First-principles data

SrCaSn2Te4 (P2/m), conduction-band electrons by r2SCAN + spin-orbit coupling => thermoelectric power at 900 K and a carrier density of 1e+18 cm⁻³ -601 μV K⁻¹, thermoelectric power at 900 K and a carrier density of 1e+19 cm⁻³ -408 μV K⁻¹, thermoelectric power at 900 K and a carrier density of 1e+20 cm⁻³ -238 μV K⁻¹, thermoelectric power at 900 K and a carrier density of 1e+21 cm⁻³ -120 μV K⁻¹
MgPSeS2 (C2/m), hole carriers by r2SCAN + spin-orbit coupling => thermoelectric power at 900 K and a carrier density of 1e+18 cm⁻³ 744 μV K⁻¹, thermoelectric power at 900 K and a carrier density of 1e+19 cm⁻³ 546 μV K⁻¹, thermoelectric power at 900 K and a carrier density of 1e+20 cm⁻³ 348 μV K⁻¹, thermoelectric power at 900 K and a carrier density of 1e+21 cm⁻³ 160 μV K⁻¹
MgCd3S4 (P-43m), conduction-band electrons by r2SCAN + spin-orbit coupling => thermoelectric power at 900 K and a carrier density of 1e+18 cm⁻³ -436 μV K⁻¹, thermoelectric power at 900 K and a carrier density of 1e+19 cm⁻³ -244 μV K⁻¹, thermoelectric power at 900 K and a carrier density of 1e+20 cm⁻³ -92 μV K⁻¹
lanthanum lutetium oxide (LaLuO3) (R-3c), conduction-band electrons by r2SCAN + spin-orbit coupling (remark: The electrons are so heavy that they may hop rather than move in bands, which the calculation assumes) => thermoelectric power at 900 K and a carrier density of 1e+18 cm⁻³ -899 μV K⁻¹, thermoelectric power at 900 K and a carrier density of 1e+19 cm⁻³ -700 μV K⁻¹, thermoelectric power at 900 K and a carrier density of 1e+20 cm⁻³ -502 μV K⁻¹, thermoelectric power at 900 K and a carrier density of 1e+21 cm⁻³ -303 μV K⁻¹
CaGeSe2 (Pm), conduction-band electrons by r2SCAN + spin-orbit coupling (remark: The undoped crystal's own electrons and holes change the coefficient by 10 μV/K or more up to 10¹⁸ per cm³ at 900 K, and the second set's often at heavier doping and lower temperature too. Those values hang on the gap, and on giving electrons and holes the same relaxation time. r2SCAN usually makes a gap too narrow. HSE06 gives these bands a gap of 1.05 eV) => thermoelectric power at 900 K and a carrier density of 1e+18 cm⁻³ -512 μV K⁻¹, thermoelectric power at 900 K and a carrier density of 1e+19 cm⁻³ -354 μV K⁻¹, thermoelectric power at 900 K and a carrier density of 1e+20 cm⁻³ -180 μV K⁻¹
β-silver orthovanadate, hole carriers by r2SCAN + spin-orbit coupling (remark: The undoped crystal's own electrons and holes change the coefficient by 10 μV/K or more up to 10¹⁸ per cm³ at 600 K and up to 10¹⁹ at 900 K, and the second set's often at heavier doping and lower temperature too. Those values, of which some even have their sign reversed, hang on the gap, and on giving electrons and holes the same relaxation time. r2SCAN usually makes a gap too narrow. HSE06 gives these bands a gap of 1.98 eV) => thermoelectric power at 900 K and a carrier density of 1e+18 cm⁻³ -233 μV K⁻¹, thermoelectric power at 900 K and a carrier density of 1e+19 cm⁻³ 450 μV K⁻¹, thermoelectric power at 900 K and a carrier density of 1e+20 cm⁻³ 407 μV K⁻¹, thermoelectric power at 900 K and a carrier density of 1e+21 cm⁻³ 213 μV K⁻¹
rock-salt RbF (Fm-3m), electrons by r2SCAN + spin-orbit coupling => thermoelectric power at 900 K and a carrier density of 1e+18 cm⁻³ -542 μV K⁻¹, thermoelectric power at 900 K and a carrier density of 1e+19 cm⁻³ -345 μV K⁻¹, thermoelectric power at 900 K and a carrier density of 1e+20 cm⁻³ -162 μV K⁻¹
BPSe4 (I-4), conduction-band electrons by r2SCAN + spin-orbit coupling => thermoelectric power at 900 K and a carrier density of 1e+18 cm⁻³ -639 μV K⁻¹, thermoelectric power at 900 K and a carrier density of 1e+19 cm⁻³ -441 μV K⁻¹, thermoelectric power at 900 K and a carrier density of 1e+20 cm⁻³ -246 μV K⁻¹, thermoelectric power at 900 K and a carrier density of 1e+21 cm⁻³ -83 μV K⁻¹
orthorhombic magnesium germanium nitride (Pna21), hole carriers by HSE06 + spin-orbit coupling => thermoelectric power at 900 K and a carrier density of 1e+18 cm⁻³ 754 μV K⁻¹, thermoelectric power at 900 K and a carrier density of 1e+19 cm⁻³ 556 μV K⁻¹, thermoelectric power at 900 K and a carrier density of 1e+20 cm⁻³ 361 μV K⁻¹, thermoelectric power at 900 K and a carrier density of 1e+21 cm⁻³ 187 μV K⁻¹
C2H6KN4O4P (Fdd2), hole carriers by r2SCAN + spin-orbit coupling (remark: The holes are so heavy that they may hop rather than move in bands, which the calculation assumes) => thermoelectric power at 900 K and a carrier density of 1e+18 cm⁻³ 831 μV K⁻¹, thermoelectric power at 900 K and a carrier density of 1e+19 cm⁻³ 632 μV K⁻¹, thermoelectric power at 900 K and a carrier density of 1e+20 cm⁻³ 434 μV K⁻¹, thermoelectric power at 900 K and a carrier density of 1e+21 cm⁻³ 233 μV K⁻¹
Ba3NF3 (P21/m), conduction-band electrons by HSE06 + spin-orbit coupling => thermoelectric power at 900 K and a carrier density of 1e+18 cm⁻³ -630 μV K⁻¹, thermoelectric power at 900 K and a carrier density of 1e+19 cm⁻³ -432 μV K⁻¹, thermoelectric power at 900 K and a carrier density of 1e+20 cm⁻³ -237 μV K⁻¹, thermoelectric power at 900 K and a carrier density of 1e+21 cm⁻³ -89 μV K⁻¹
beta-lithium gallate, conduction-band electrons by HSE06 + spin-orbit coupling => thermoelectric power at 900 K and a carrier density of 1e+18 cm⁻³ -525 μV K⁻¹, thermoelectric power at 900 K and a carrier density of 1e+19 cm⁻³ -329 μV K⁻¹, thermoelectric power at 900 K and a carrier density of 1e+20 cm⁻³ -149 μV K⁻¹
Cu2CdGeTe2Se2 (C2), electrons by r2SCAN + spin-orbit coupling (remark: The undoped crystal's own electrons and holes change the coefficient by 10 μV/K or more up to 10¹⁹ per cm³ at 600 K and up to 10¹⁹ at 900 K, and the second set's often at heavier doping and lower temperature too. Those values hang on the gap, and on giving electrons and holes the same relaxation time. r2SCAN usually makes a gap too narrow. HSE06 gives these bands a gap of 0.69 eV) => thermoelectric power at 900 K and a carrier density of 1e+18 cm⁻³ -103 μV K⁻¹, thermoelectric power at 900 K and a carrier density of 1e+19 cm⁻³ -156 μV K⁻¹, thermoelectric power at 900 K and a carrier density of 1e+20 cm⁻³ -157 μV K⁻¹
Ba2MgF6 (I4/mmm), holes by HSE06 + spin-orbit coupling (remark: The holes are so heavy that they may hop rather than move in bands, which the calculation assumes) => thermoelectric power at 900 K and a carrier density of 1e+18 cm⁻³ 879 μV K⁻¹, thermoelectric power at 900 K and a carrier density of 1e+19 cm⁻³ 681 μV K⁻¹, thermoelectric power at 900 K and a carrier density of 1e+20 cm⁻³ 482 μV K⁻¹, thermoelectric power at 900 K and a carrier density of 1e+21 cm⁻³ 282 μV K⁻¹
Ta2Rh2GaSb (I-42d), holes by HSE06 + spin-orbit coupling => thermoelectric power at 900 K and a carrier density of 1e+18 cm⁻³ 748 μV K⁻¹, thermoelectric power at 900 K and a carrier density of 1e+19 cm⁻³ 579 μV K⁻¹, thermoelectric power at 900 K and a carrier density of 1e+20 cm⁻³ 385 μV K⁻¹, thermoelectric power at 900 K and a carrier density of 1e+21 cm⁻³ 215 μV K⁻¹
BaCaAl4O8 (Imm2), hole carriers by r2SCAN + spin-orbit coupling (remark: The holes are so heavy that they may hop rather than move in bands, which the calculation assumes) => thermoelectric power at 900 K and a carrier density of 1e+18 cm⁻³ 856 μV K⁻¹, thermoelectric power at 900 K and a carrier density of 1e+19 cm⁻³ 657 μV K⁻¹, thermoelectric power at 900 K and a carrier density of 1e+20 cm⁻³ 459 μV K⁻¹, thermoelectric power at 900 K and a carrier density of 1e+21 cm⁻³ 262 μV K⁻¹
rubidium tetrachlorogallate (RbGaCl4) (Pnma), hole carriers by HSE06 + spin-orbit coupling (remark: The holes are so heavy that they may hop rather than move in bands, which the calculation assumes) => thermoelectric power at 900 K and a carrier density of 1e+18 cm⁻³ 840 μV K⁻¹, thermoelectric power at 900 K and a carrier density of 1e+19 cm⁻³ 642 μV K⁻¹, thermoelectric power at 900 K and a carrier density of 1e+20 cm⁻³ 444 μV K⁻¹, thermoelectric power at 900 K and a carrier density of 1e+21 cm⁻³ 246 μV K⁻¹
Ba3P4 (Fdd2), hole carriers by HSE06 + spin-orbit coupling => thermoelectric power at 900 K and a carrier density of 1e+18 cm⁻³ 602 μV K⁻¹, thermoelectric power at 900 K and a carrier density of 1e+19 cm⁻³ 516 μV K⁻¹, thermoelectric power at 900 K and a carrier density of 1e+20 cm⁻³ 324 μV K⁻¹, thermoelectric power at 900 K and a carrier density of 1e+21 cm⁻³ 153 μV K⁻¹
pyrochlore calcium pyroantimonate, conduction-band electrons by r2SCAN + spin-orbit coupling (remark: The undoped crystal's own electrons and holes change the coefficient by 10 μV/K or more up to 10¹⁸ per cm³ at 600 K and up to 10¹⁹ at 900 K, and the second set's often at heavier doping and lower temperature too. Those values hang on the gap, and on giving electrons and holes the same relaxation time. r2SCAN usually makes a gap too narrow. HSE06 gives these bands a gap of 1.44 eV) => thermoelectric power at 900 K and a carrier density of 1e+18 cm⁻³ -272 μV K⁻¹, thermoelectric power at 900 K and a carrier density of 1e+19 cm⁻³ -256 μV K⁻¹, thermoelectric power at 900 K and a carrier density of 1e+20 cm⁻³ -119 μV K⁻¹
Ba4ZrO6 (R-3c), holes by r2SCAN + spin-orbit coupling => thermoelectric power at 900 K and a carrier density of 1e+18 cm⁻³ 769 μV K⁻¹, thermoelectric power at 900 K and a carrier density of 1e+19 cm⁻³ 571 μV K⁻¹, thermoelectric power at 900 K and a carrier density of 1e+20 cm⁻³ 374 μV K⁻¹, thermoelectric power at 900 K and a carrier density of 1e+21 cm⁻³ 192 μV K⁻¹
AgPSe3F6 (C2/m), hole carriers by r2SCAN + spin-orbit coupling => thermoelectric power at 900 K and a carrier density of 1e+18 cm⁻³ 797 μV K⁻¹, thermoelectric power at 900 K and a carrier density of 1e+19 cm⁻³ 599 μV K⁻¹, thermoelectric power at 900 K and a carrier density of 1e+20 cm⁻³ 401 μV K⁻¹, thermoelectric power at 900 K and a carrier density of 1e+21 cm⁻³ 206 μV K⁻¹
Cu2Al2TeSe3 (C2), holes by HSE06 + spin-orbit coupling => thermoelectric power at 900 K and a carrier density of 1e+18 cm⁻³ 711 μV K⁻¹, thermoelectric power at 900 K and a carrier density of 1e+19 cm⁻³ 514 μV K⁻¹, thermoelectric power at 900 K and a carrier density of 1e+20 cm⁻³ 322 μV K⁻¹, thermoelectric power at 900 K and a carrier density of 1e+21 cm⁻³ 159 μV K⁻¹
K2LiVO4 (C2/m), conduction-band electrons by r2SCAN + spin-orbit coupling (remark: The electrons are so heavy that they may hop rather than move in bands, which the calculation assumes) => thermoelectric power at 900 K and a carrier density of 1e+18 cm⁻³ -863 μV K⁻¹, thermoelectric power at 900 K and a carrier density of 1e+19 cm⁻³ -664 μV K⁻¹, thermoelectric power at 900 K and a carrier density of 1e+20 cm⁻³ -466 μV K⁻¹, thermoelectric power at 900 K and a carrier density of 1e+21 cm⁻³ -267 μV K⁻¹
C12H12CdCl2N2O2 (P-1), conduction-band electrons by r2SCAN + spin-orbit coupling => thermoelectric power at 900 K and a carrier density of 1e+18 cm⁻³ -710 μV K⁻¹, thermoelectric power at 900 K and a carrier density of 1e+19 cm⁻³ -512 μV K⁻¹, thermoelectric power at 900 K and a carrier density of 1e+20 cm⁻³ -313 μV K⁻¹, thermoelectric power at 900 K and a carrier density of 1e+21 cm⁻³ -111 μV K⁻¹
In2SiTe (I-42d), hole carriers by HSE06 + spin-orbit coupling => thermoelectric power at 900 K and a carrier density of 1e+18 cm⁻³ 610 μV K⁻¹, thermoelectric power at 900 K and a carrier density of 1e+19 cm⁻³ 419 μV K⁻¹, thermoelectric power at 900 K and a carrier density of 1e+20 cm⁻³ 236 μV K⁻¹, thermoelectric power at 900 K and a carrier density of 1e+21 cm⁻³ 100 μV K⁻¹
β-barium hexafluorozirconate, conduction-band electrons by r2SCAN + spin-orbit coupling (remark: The electrons are so heavy that they may hop rather than move in bands, which the calculation assumes) => thermoelectric power at 900 K and a carrier density of 1e+18 cm⁻³ -840 μV K⁻¹, thermoelectric power at 900 K and a carrier density of 1e+19 cm⁻³ -641 μV K⁻¹, thermoelectric power at 900 K and a carrier density of 1e+20 cm⁻³ -443 μV K⁻¹, thermoelectric power at 900 K and a carrier density of 1e+21 cm⁻³ -244 μV K⁻¹
lithium triniobate (LiNb3O8) (P21/c), hole carriers by HSE06 + spin-orbit coupling => thermoelectric power at 900 K and a carrier density of 1e+18 cm⁻³ 818 μV K⁻¹, thermoelectric power at 900 K and a carrier density of 1e+19 cm⁻³ 620 μV K⁻¹, thermoelectric power at 900 K and a carrier density of 1e+20 cm⁻³ 422 μV K⁻¹, thermoelectric power at 900 K and a carrier density of 1e+21 cm⁻³ 227 μV K⁻¹
TmMgGa (P-62m), conduction-band electrons by hybrid DFT (HSE06) => thermoelectric power at 900 K and a carrier density of 1e+18 cm⁻³ -36 μV K⁻¹, thermoelectric power at 900 K and a carrier density of 1e+19 cm⁻³ -36 μV K⁻¹, thermoelectric power at 900 K and a carrier density of 1e+20 cm⁻³ -38 μV K⁻¹, thermoelectric power at 900 K and a carrier density of 1e+21 cm⁻³ -46 μV K⁻¹
norsethite barium magnesium carbonate (R-3m), conduction-band electrons by HSE06 + spin-orbit coupling => thermoelectric power at 900 K and a carrier density of 1e+18 cm⁻³ -670 μV K⁻¹, thermoelectric power at 900 K and a carrier density of 1e+19 cm⁻³ -472 μV K⁻¹, thermoelectric power at 900 K and a carrier density of 1e+20 cm⁻³ -280 μV K⁻¹, thermoelectric power at 900 K and a carrier density of 1e+21 cm⁻³ -116 μV K⁻¹
Bi4MgO8 (P-1), hole carriers by HSE06 + spin-orbit coupling => thermoelectric power at 900 K and a carrier density of 1e+18 cm⁻³ 763 μV K⁻¹, thermoelectric power at 900 K and a carrier density of 1e+19 cm⁻³ 566 μV K⁻¹, thermoelectric power at 900 K and a carrier density of 1e+20 cm⁻³ 368 μV K⁻¹, thermoelectric power at 900 K and a carrier density of 1e+21 cm⁻³ 175 μV K⁻¹
HfIr3B4 (P63/m), conduction-band electrons by HSE06 + spin-orbit coupling => thermoelectric power at 900 K and a carrier density of 1e+18 cm⁻³ 2 μV K⁻¹, thermoelectric power at 900 K and a carrier density of 1e+19 cm⁻³ 2 μV K⁻¹, thermoelectric power at 900 K and a carrier density of 1e+20 cm⁻³ 2 μV K⁻¹, thermoelectric power at 900 K and a carrier density of 1e+21 cm⁻³ 6 μV K⁻¹
Ag2HgSiTeS3 (Cm), hole carriers by r2SCAN + spin-orbit coupling (remark: The undoped crystal's own electrons and holes change the coefficient by 10 μV/K or more up to 10¹⁸ per cm³ at 600 K and up to 10¹⁹ at 900 K, and the second set's often at heavier doping and lower temperature too. Those values, of which some even have their sign reversed, hang on the gap, and on giving electrons and holes the same relaxation time. r2SCAN usually makes a gap too narrow. HSE06 gives these bands a gap of 1.09 eV) => thermoelectric power at 900 K and a carrier density of 1e+18 cm⁻³ -108 μV K⁻¹, thermoelectric power at 900 K and a carrier density of 1e+19 cm⁻³ 376 μV K⁻¹, thermoelectric power at 900 K and a carrier density of 1e+20 cm⁻³ 301 μV K⁻¹, thermoelectric power at 900 K and a carrier density of 1e+21 cm⁻³ 120 μV K⁻¹